First-principles data

## SrCa3Ag2Pd2 in P-4m2
SOGGA results
remark: doubtful: it includes the strain energy of another functional's geometry
E_mix (ref. SrCa3Pd4 and SrCa3Ag4, both P4/mmm): -6.509 meV/atom